Computed values

| compound | space group | system | theory | calculated energy band gap [eV] | measured |
|---|---|---|---|---|---|
| iron carbide | Pnma | (100) in-plane biaxial strain of +1.5% | WC | 0.0 | unstrained Fe3C (Pnma): band gap = 0 eV (a metal, no gap) |